DFT results

According to HSE06 on r2SCAN geometries, an O atom (bonded to 2 Ga and 1 Zn; 2.96 Å from the defect) at an O vacancy with one H 2.2 Å away (charge -1; as H on metal; the missing O was bonded to 1 Ga and 3 Zn; the metals nearest to the vacant site are Ga at 1.5 Å, Zn at 1.7 Å, Zn at 1.8 Å, Zn at 2.0 Å and Ga at 3.3 Å) in amorphous Ga-Zn oxide (Ga:Zn = 1:1) (remark: such values missed their lab check; a learned potential made the glass; metals trap two of the electrons; the sign means little, as η is near 1) has a ¹⁷O quadrupole coupling C_Q (eQV_zz/h) of 5.01 MHz. According to LAK on r2SCAN geometries, an O atom (bonded to 4 Zn at 1.88 to 1.99 Å) (the higher in coupling of 2 such) in amorphous In-Zn mixed oxide with a molar In-to-Zn ratio of 1:3 (defect-free, quenched sample 6) (remark: such values missed their lab check; a learned potential made the glass; the sign means little, as η is near 1) has a ¹⁷O quadrupole coupling C_Q (eQV_zz/h) of 1.82 MHz. At the LAK on r2SCAN geometries level, an O atom (bonded to 2 Ga and 2 Zn; to 2 Ga and 1 Zn without the defect; 3.14 Å from the defect) at an O vacancy (charge 0; the missing O was bonded to 1 Ga and 3 Zn; nearest metals Zn at 1.5 Å, Ga at 1.7 Å, Zn at 2.2 Å, Zn at 2.2 Å and Zn at 3.3 Å) in amorphous Ga-Zn oxide (Ga:Zn = 1:2) (remark: such values missed their lab check; a learned potential made the glass) shows a ¹⁷O quadrupole coupling C_Q (eQV_zz/h) of 4.35 MHz. At the LAK on r2SCAN geometries level, an O atom (bonded to 1 Ga and 2 Zn; 2.92 Å from the defect) at interstitial H (charge +1; as a hydroxyl; nearest metals Zn at 2.4 Å, Ga at 2.5 Å, Zn at 2.6 Å, Ga at 2.6 Å and Zn at 2.8 Å) in amorphous Ga-Zn mixed oxide with a molar Ga-to-Zn ratio of 1:5 (remark: such values missed their lab check; a learned potential made the glass) shows a ¹⁷O quadrupole coupling C_Q (eQV_zz/h) of -3.41 MHz. According to LAK on r2SCAN geometries, an O atom (bonded to 4 In; 2.79 Å from the defect) at an O vacancy holding one H (charge -1; as H on metal; the missing O was bonded to 4 In; nearest metals In at 2.0 Å, In at 2.2 Å, In at 2.3 Å, In at 2.4 Å and Zn at 3.3 Å) in amorphous In-Zn mixed oxide with a molar In-to-Zn ratio of 5:1 (remark: such values missed their lab check; a learned potential made the glass; it may ionize in a larger cell; metals trap two of the electrons, and in HSE06 such forms are almost never as stable as charge +1) has a ¹⁷O quadrupole coupling C_Q (eQV_zz/h) of 2.21 MHz. According to HSE06 on r2SCAN geometries, an O atom (bonded to 1 In and 2 Ga; 3.35 Å from the defect) at interstitial H (charge +1; as a hydroxyl; nearest metals Ga at 2.6 Å, In at 2.7 Å, In at 2.8 Å, In at 2.8 Å and Ga at 3.1 Å) in amorphous In-Ga mixed oxide with a molar In-to-Ga ratio of 2:1 (remark: such values missed their lab check; a learned potential made the glass) has a ¹⁷O quadrupole coupling C_Q (eQV_zz/h) of 6.27 MHz. At the LAK on r2SCAN geometries level, an O atom (bonded to 1 In and 2 Ga; 3.85 Å from the defect) at interstitial H (charge -1; as a hydroxyl; nearest metals Zn at 2.3 Å, Ga at 2.3 Å, In at 2.5 Å, Ga at 2.8 Å and Ga at 3.0 Å) in a-InGaZnO (In:Ga:Zn = 1:4:1) (remark: such values missed their lab check; a learned potential made the glass; metals trap two of the electrons, and in HSE06 such forms are almost never as stable as charge +1) shows a ¹⁷O quadrupole coupling C_Q (eQV_zz/h) of 5.34 MHz. According to HSE06 on r2SCAN geometries, an O atom (bonded to 2 Ga and 2 Zn; 2.55 Å from the defect) at an O vacancy holding two H (charge 0; as two H on metals; the missing O was bonded to 2 Ga and 1 Zn; nearest metals Ga at 1.8 Å, Ga at 1.9 Å, Zn at 2.5 Å, Ga at 2.6 Å and Zn at 3.2 Å) in amorphous In-Ga-Zn oxide (In:Ga:Zn = 1:3:6) (remark: such values missed their lab check; a learned potential made the glass) has a ¹⁷O quadrupole coupling C_Q (eQV_zz/h) of 2.34 MHz. According to HSE06 on r2SCAN geometries, an O atom (bonded to 1 In and 2 Ga; 3.48 Å from the defect) at interstitial H (charge +1; as a hydroxyl; nearest metals In at 2.5 Å, In at 2.6 Å, Ga at 2.9 Å, In at 3.2 Å and In at 3.5 Å) in low-density a-InGaZnO4 (ρ = 5.53 g/cm³) (remark: such values missed their lab check; a learned potential made the glass) has a ¹⁷O quadrupole coupling C_Q (eQV_zz/h) of 5.86 MHz. At the r2SCAN level, an O atom (bonded to 3 In; 2.80 Å from the defect) at interstitial H (charge -1; as H on metal; nearest metals In at 1.9 Å, In at 2.0 Å, Zn at 2.5 Å, Zn at 2.8 Å and In at 3.0 Å) in amorphous In-Zn mixed oxide with a molar In-to-Zn ratio of 2:1 (remark: such values missed their lab check; a learned potential made the glass; usually not the lowest form at this charge) shows a ¹⁷O quadrupole coupling C_Q (eQV_zz/h) of 4.21 MHz and a quadrupolar asymmetry of 0.57. At the HSE06 on r2SCAN geometries level, an O atom (bonded to 1 In and 2 Ga; 3.98 Å from the defect) at interstitial H (charge +1; as a hydroxyl; nearest metals Ga at 2.6 Å, Ga at 2.6 Å, Ga at 2.7 Å, Ga at 3.1 Å and In at 3.3 Å) in amorphous In-Ga mixed oxide with a molar In-to-Ga ratio of 1:2 (remark: such values missed their lab check; a learned potential made the glass; includes a lasting rearrangement of the glass) shows a ¹⁷O quadrupole coupling C_Q (eQV_zz/h) of 3.53 MHz. At the r2SCAN with semicore states level, an O atom (bonded to 2 Ga and 1 Zn at 1.82 to 1.94 Å) in a-InGaZnO (In:Ga:Zn = 2:1:3) (defect-free, quenched sample 3) (remark: such values missed their lab check; a learned potential made the glass) shows a ¹⁷O quadrupole coupling C_Q (eQV_zz/h) of 5.18 MHz.